With ωB97M-V/SMD//B3LYP-D4 with 12 explicit outer waters, we obtain for the monocation [WO(OH)2(H2O)3]⁺ in water solution (octahedral, doublet) a mean IAO-derived total charge carried by the outer-shell waters of 0.46 e.

Calculations on aqueous [In(OH)4(H2O)]⁻ (trigonal bipyramidal, singlet) with ωB97M-V/SMD//B3LYP-D4 with 12 explicit outer waters yield a mean IAO-derived total charge carried by the outer-shell waters of -0.43 e.

Calculations on aqueous [Cd(OH)4]²⁻ (tetrahedral, singlet) with ωB97M-V/SMD//B3LYP-D4 with 12 explicit outer waters yield a mean IAO-derived total charge carried by the outer-shell waters of -0.89 e.

Calculations on C2H7NO in water (singlet, protonated at alcohol O; ligand, in any protonation state: ethanolamine) with ωB97M-V/SMD//B3LYP-D4 with 12 explicit outer waters yield a mean IAO-derived total charge carried by the outer-shell waters of -0.15 e.